Calculated properties

Task: estimate the optB88-vdW//rev-vdW-DF2 result for MeCp-precovered Ru(0001) (1.9 ligands/nm²) with adsorbed (CH3)2NNH2 (supercell area of 1.59 nm²) (remark: the same calculation in rev-vdW-DF2 missed its lab check on clean surfaces; the clean surface's cell may differ in width).
Answer: adsorption energy penalty vs. the clean surface (positive = weaker binding) 0.49 eV